| compound | space group | functional | result | observed |
|---|---|---|---|---|
| CaCuNpSe3 | Cmcm | r2SCAN | mh* along a 0.34 m_0; mh* (∥ c) 2.2 m_0; mh* along b 2.2 m_0 | - |
| TaOCl2 | C2/m | r2SCAN+rVV10 | hole effective mass mh* at 6° from the (100) normal 17 m_0; mh* along b 19 m_0; m* of holes at 6° from the c-axis 23 m_0 | - |
| C10H6N2O6Re2 | P21/m, No. 11 | r2SCAN+rVV10 | mh* along b 6.7 m_0 | - |
| Cs2Li2PuTe4 | C2/m, No. 12 | r2SCAN+rVV10 | mh* along a 0.99 m_0; mh* along b 3.3 m_0; hole effective mass perpendicular to the ab plane 6.2 m_0 | - |
| LiOTeY | P4/nmm, No. 129 | r2SCAN | mh* (ab plane) 0.37 m_0; mh* (∥ c) 2.9 m_0 | - |
| Ba4Br6O | P63mc, No. 186 | r2SCAN+rVV10 | mh* (ab plane) 8.4 m_0; mh* (∥ c) 22 m_0 | - |
| CaCd5Cl12 | C2/m, No. 12 | r2SCAN+rVV10 | m* of holes at 3° from the c-axis 5.3 m_0; hole effective mass mh* at 3° from the (100) normal 6.9 m_0; mh* along b 7.3 m_0 | - |
| FrRbTe5 | Cm, No. 8 | r2SCAN+rVV10 | mh* along b 0.24 m_0; hole effective mass at 10° from the normal to the ab plane 0.49 m_0; m* of holes at 10° from the a-axis 0.98 m_0 | - |
| SrCaMgSbAs | Cmc21 | r2SCAN+rVV10 | mh* along a 0.41 m_0; mh* (∥ c) 2.1 m_0; mh* along b 2.2 m_0 | - |
| Cl7SeZr3 | P3m1, No. 156 | r2SCAN+rVV10 | mh* (ab plane) 6.8 m_0; mh* (∥ c) 18 m_0 | - |
| Cl5FK2Re | I4mm, No. 107 | r2SCAN+rVV10 | mh* (ab plane) 2.9 m_0; mh* (∥ c) 1.7 m_0 | - |
| F6GaInMn | P312, No. 149 | r2SCAN+U | mh* (ab plane) 2.2 m_0; mh* (∥ c) 1.5 m_0 | - |
| Ag6Si2O7 | C2/m | r2SCAN | mh* along b 1.6 m_0; hole eff. mass (16° from [101]) 1.9 m_0; hole eff. mass (5° from [10−1]) 3.8 m_0 | - |
| F5NaTi | C2/c, No. 15 | r2SCAN | hole effective mass mh* at 4° from the (100) normal 6.7 m_0; mh* along b 8.5 m_0; m* of holes at 4° from the c-axis 33 m_0 | - |
| VF4 | C2/c | r2SCAN+U+rVV10 | hole effective mass at 3° from the normal to the ab plane 3.0 m_0; m* of holes at 3° from the a-axis 31 m_0 | - |
| Br8K2TlW | P-1, No. 2 | r2SCAN+U+rVV10 | m* of holes at 7° from the c-axis 0.66 m_0; hole eff. mass (10° from [110]) 3.5 m_0 | - |
| ScHBrCl | P-6m2 | r2SCAN+rVV10 | mh* (ab plane) 1.9 m_0; mh* (∥ c) 2.8 m_0 | - |
| Bi2Cl9Na3 | P321, No. 150 | r2SCAN+rVV10 | mh* (ab plane) 1.8 m_0; mh* (∥ c) 0.86 m_0 | - |
| CoF12O4S2Sb2 | P-1, No. 2 | r2SCAN+U+rVV10 | mh* (7° from b*) 48 m_0 | - |
| Ba3SrMg4F16 | Cm | r2SCAN | mh* along b 3.4 m_0; hole effective mass at 13° from the normal to the ab plane 29 m_0 | - |
| BaHfTe3 | Pnma, No. 62 | r2SCAN+rVV10 | mh* along b 0.46 m_0; mh* along a 0.54 m_0; mh* (∥ c) 1.4 m_0 | - |
| Li2Si3O7 (lithium trisilicate) | Pbcm, No. 57 | r2SCAN | mh* (∥ c) 2.7 m_0; mh* along b 21 m_0; mh* along a 30 m_0 | - |
| AgF7Rh | Pnma, No. 62 | r2SCAN | mh* along a 3.0 m_0; mh* (∥ c) 3.2 m_0; mh* along b 7.9 m_0 | - |
| Cl2Cs2H2Sr | I4/mmm, No. 139 | r2SCAN+rVV10 | mh* (ab plane) 1.6 m_0 | - |
| LiPd2O4 | Imma | r2SCAN | mh* (∥ c) 4.4 m_0; mh* along a 6.5 m_0; mh* along b 19 m_0 | - |
| Cs2S6Sb2Sn | P-3, No. 147 | r2SCAN+rVV10 | mh* (ab plane) 1.6 m_0; mh* (∥ c) 31 m_0 | - |
| BeGe2N4Zn | I-4, No. 82 | r2SCAN | mh* (ab plane) 0.85 m_0; mh* (∥ c) 1.1 m_0 | - |
| C10H6O2N2F6 | P-1, No. 2 | r2SCAN+rVV10 | hole effective mass mh* at 8° from the (100) normal 3.6 m_0; mh* (8° from b) 4.7 m_0 | - |
| Ge2O7SrTi | C2, No. 5 | r2SCAN | hole eff. mass (11° from [10−1]) 1.7 m_0; hole eff. mass (11° from [101]) 4.8 m_0; mh* along b 8.9 m_0 | - |
| hexagonal cadmium telluride | - | r2SCAN+rVV10 | mh* (ab plane) 0.76 m_0; mh* (∥ c) 1.1 m_0 | CdTe (F-43m): hole mass 0.72 m_e; CdTe (zincblende, F-43m): hole mass 0.66 m_e |
| TiGeO4 | I-4m2 | r2SCAN | mh* (ab plane) 2.8 m_0; mh* (∥ c) 3.6 m_0 | - |
| Ag3VO4 (silver orthovanadate) | Pmn21, No. 31 | r2SCAN | mh* along b 1.6 m_0; mh* along a 3.9 m_0; mh* (∥ c) 11 m_0 | - |